Simulation summary

## Hf2SnPbSi4O16 (space group No. 44)
HSEsol results
remark: doubtful: it includes the strain energy of another functional's geometry
energy of mixing ΔE_mix (reference states: HfSnSi2O8 and HfPbSi2O8, both in space group Cmm2): 1.436 meV atom⁻¹